Task: estimate the HSE06 result for monoclinic Nb6C5.
Answer: formation energy -0.78 eV atom⁻¹